Computed values

According to r2SCAN+rVV10, a 3-layer stack of GaS in AbbA BccB CbbC stacking (sites lettered from the bottom, anions in capitals) has a lattice constant (fixed at the lone layer's) of 3.576 Å. According to r2SCAN on HSE06 geometries, a substitutional Cr impurity in silicon-I (charge 0, spin 1, about Td symmetry, nucleus: Si with 4 Si at 2.35 to 2.36 Å, 3.87 Å from the atom with the most spin, mean of 12 alike) (remark: may be spin-contaminated; the isotropic part lacks core polarization) has an isotropic ²⁹Si hyperfine coupling a of -8.24 MHz and an axial ²⁹Si hyperfine coupling b (A∥ = a + 2b) of 0.00 MHz. At the r2SCAN on HSE06 geometries level, a vacancy of La in hexagonal La2O3 (P-3m1) (charge 0, spin 1/2, about C1 symmetry, nucleus: La with 7 O at 2.28 to 2.81 Å, 4.03 Å from the atom with the most spin) (remark: a lower, rearranged state exists; the state is in doubt) shows a net spin on the atom (in its Voronoi cell) of -0.001 electrons. At the harmonic transition-state theory on r2SCAN+rVV10//rev-vdW-DF2 level, CH3CH2CH2N(CH3)CH3* → CH3CHCH2N(CH3)CH3* + H* on Ni/Si-terminated NiSi(111) (remark: the same calculation in rev-vdW-DF2 missed its lab check on barriers) shows a log10 of the forward rate constant in s⁻¹ (200 °C) of 0.6, a log10 of the forward rate constant in s⁻¹ (300 °C) of 2.6, a log10 of the forward rate constant in s⁻¹ (400 °C) of 4.1, a log10 of the backward rate constant in s⁻¹ (300 °C, per site at unit coverages) of -3.2 and a log10 of the reaction probability per collision from the gas (300 °C) of -1.9. According to GGA-PBEsol, cubic strontium titanate (Pm-3m) (cubic perovskite lattice, sheared along [001] on the (110) plane, other strains unconstrained) (remark: in r2SCAN the structure is unstable, or nearly so, even before it's strained) has a true shear stress (at 21% shear strain) of 23.7 GPa, a true shear stress (at 24.5% shear strain) of 27.4 GPa, a true shear stress (at 28% shear strain) of 30.7 GPa, a true shear stress (at 31.5% shear strain) of 33.7 GPa, a true shear stress (at 35% shear strain) of 35.9 GPa and a true shear stress (at 38.5% shear strain) of 37.5 GPa. According to CCSD(T)//ωB97X-D3(BJ), the gas-phase DEA reaction TaCl3I + e⁻ → TaCl3⁻ + I (remark: not checked against measurements; a ground state's spin is unsure) has a thermochemical threshold energy at 0 K of 1.52 eV. At the HSE level, an O vacancy in an a-Ta2O5 stack contacted on both sides by TiN(001) electrodes (2.1 angstrom from the electrode's outer atomic plane at interface no. 1, bonding partners 2 Ta and 1 Ti, 8.6×10¹³ per square centimetre) (remark: one site in one model; not checked against measurements) shows a formation energy at the electrode's Fermi level (against O2 molecules) of 5.71 eV, a scavenging energy to move this site's O into the electrode (negative if favourable) (on an inner site of the electrode's N, which is pushed towards the interface or into it) of 6.59 eV, a scavenging energy to move this site's O into the electrode (negative if favourable) (in a vacancy of N that the electrode already has) of 1.54 eV and an energy to move this site's O to the nearer interface (negative if favourable) of 2.42 eV. According to ωB97M(2)//PBE0-D3(BJ), the gas-phase reaction PdCp(allyl) + H2 → PdCpH + propene (remark: not checked against measurements) has a reaction enthalpy at 298 K of 142.4 kJ/mol.